First-principles data

tetragonal Pt2AsO6 in P42/mnm, no. 136 by r²SCAN => DOS at the Fermi level 0.16 per eV per atom
monoclinic La4Al2S in C2/m, no. 12 by r²SCAN => DOS at the Fermi level 0.76 per eV per atom
tetragonal Y5Ni2Bi in I4/mcm, no. 140 by r²SCAN => DOS at the Fermi level 0.85 per eV per atom
orthorhombic Zr4Cu3Ga in Pmm2, no. 25 by r²SCAN => DOS at the Fermi level 0.89 per eV per atom
monoclinic Y6AuSe5 in C2/m, no. 12 by r²SCAN => DOS at the Fermi level 0.31 per eV per atom
La3ZrZn4 in P4/mmm by r²SCAN => DOS at the Fermi level 0.89 per eV per atom
antiperovskite Pr3AlC in Pm-3m, no. 221 by r²SCAN => DOS at the Fermi level 0.40 per eV per atom
tetragonal Sc3MnRu4 in P4/mmm, no. 123 by r²SCAN => DOS at the Fermi level 0.59 per eV per atom
Ni12SnB5 in Immm by r²SCAN => DOS at the Fermi level 0.52 per eV per atom
monoclinic In6Ga2Bi in C2/m, no. 12 by r²SCAN => DOS at the Fermi level 0.41 per eV per atom
tetragonal Nb4MoMn in P4/mmm, no. 123 by r²SCAN => DOS at the Fermi level 0.59 per eV per atom
trigonal Rb3Na2MgF9 in P-3m1, no. 164 by r²SCAN => DOS at the Fermi level 0.91 per eV per atom